Computed values

SevenNet-l3i5 (machine-learned potential) gives Cu2GaAlO4 (C2/m, no. 12) a formation energy per atom of -1.70 eV atom⁻¹. LDA gives ordered InP0.5As0.5 (P-4m2, no. 115) ((001) plane strained biaxially by +2%) a lattice parameter along the a axis of 4.274 angstrom, a c of 11.55 angstrom, a mass density of 5.279 g cm⁻³, a mean NN distance of 2.573 angstrom, a shortest As–neighbor distance in the first coordination shell of 2.608 angstrom and a largest As–ligand distance in the first coordination shell of 2.608 angstrom.